Simulation summary

crystal; theory; remark; Pt-N bond length in the first product (bond formed by the reaction) [Å]; first-product Mayer bond order for the newly created Pt–N bond; net atomic charge of Pt in the first product by Hirshfeld partitioning [e]
the gas-phase protolysis Pt(NH2)F5 + NH3 → Pt(NH2)2F4 + HF; ωB97X-D3(BJ); "spin-contaminated; a species has a lower, rearranged form"; 1.92; 0.96; 0.76